A bismuth substitutional on tin (BiSn) in Nb4SnC2P in P-6m2 (1 in 4) was studied in r²SCAN, where its near-Fermi-level density of states (DOS, window half-width ≈ 0.4 eV) equals 0.424 states/eV per atom.
Within r²SCAN, SrLa3Al8 in Cm is found to have a near-Fermi-level density of states (DOS, window half-width ≈ 0.4 eV) of 0.516 states/eV per atom.
A neutral palladium vacancy (VPd) (site 3 of 3) in La2Pd4CuGa3 in P-4m2 (30-atom cell) was studied in HSE, where its near-Fermi-level density of states (DOS, window half-width ≈ 0.4 eV) equals 0.528 states/eV per atom.
Nb2Pt2Ag5Pd3 in Cm was studied in LDA (VWN), where its near-Fermi-level density of states (DOS, window half-width ≈ 0.4 eV) equals 0.620 states/eV per atom.
A neutral Sr vacancy (site 2 of 5) in Sr11Ca in P4/mmm (24-atom cell) was studied in r²SCAN, where its near-Fermi-level density of states (DOS, window half-width ≈ 0.4 eV) equals 1.250 states/eV per atom.
Ta2V3Ni in R-3m was studied in r²SCAN, where its near-Fermi-level density of states (DOS, window half-width ≈ 0.4 eV) equals 1.081 states/eV per atom.
Within r²SCAN, Nb4Pt5 in I4/mmm is found to have a near-Fermi-level density of states (DOS, window half-width ≈ 0.4 eV) of 0.896 states/eV per atom.
A gallium substitutional on silicon (GaSi) (site 1 of 2) in Mo4Co4GeSi3 in C2 (1 in 9) was studied in r²SCAN, where its near-Fermi-level density of states (DOS, window half-width ≈ 0.4 eV) equals 0.669 states/eV per atom.
Within TM, Nb substituting for Mo (site 1 of 2) in TaWMo2Se8 in Cm (1 in 4) (remark: doubtful: the cells may differ in a second way, such as a distortion that only some of them made, so their differences needn't come from the stated change) is found to have a near-Fermi-level density of states (DOS, window half-width ≈ 0.4 eV) of 0.445 states/eV per atom.
A neutral niobium vacancy (VNb) in Nb4GaS8 in F-43m (26-atom cell) was studied in GFN1-xTB (tight binding), where its near-Fermi-level density of states (DOS, window half-width ≈ 0.4 eV) equals 0.809 states/eV per atom.
Within r²SCAN, a neutral nickel vacancy (VNi) (site 1 of 4) in FeNi9Zn2 in P4/mmm (48-atom cell) is found to have a near-Fermi-level density of states (DOS, window half-width ≈ 0.4 eV) of 0.748 states/eV per atom, a near-EF spin polarization of -52.57 %, a cell spin magnetic moment of 30.47 Bohr magnetons and a maximum atom-resolved spin moment of 3.178 Bohr magnetons.
MoW3Au8 in Imm2 was studied in r²SCAN, where its near-Fermi-level density of states (DOS, window half-width ≈ 0.4 eV) equals 0.718 states/eV per atom and its energy of mixing ΔE_mix (reference states: MoAu2 and WAu2, both in space group Cmcm) equals -1.072 meV/atom.